## BaSbCl (Cc)
PET-OMAD-S (machine-learned potential) results
compression modulus: 26 GPa